Simulation summary

rhombohedral Sb2Te3, temperature: 600, doping: 21 | r²SCAN | computed band gap with SOC (negative for band overlap): 0.13 eV
Pm2GeBr2 (R-3m) | r²SCAN (remark: 4f levels left out) | computed band gap with SOC (negative for band overlap): 0.24 eV